Simulation summary

Calculations on a Ga atom (bonded to 4 O; 2.30 Å from the defect) at interstitial H (charge +1; as a hydroxyl; nearest metals Ga at 2.3 Å, Zn at 2.4 Å, Zn at 2.5 Å, Ga at 2.7 Å and Ga at 2.8 Å) in amorphous gallium zinc oxide with an atomic Ga:Zn ratio of 1:1 with r²SCAN (remark: not checked against measurements; a learned potential made the glass; without the cell's charged background, about 0.2 eV higher per unit of positive charge; with the core hole its sign may differ) yield an initial-state Ga 1s binding-energy shift (relative to its element's mean in the defect-free film) of 0.10 eV and an initial-state Ga 1s binding-energy shift (relative to the same atom without the defect) of 0.49 eV.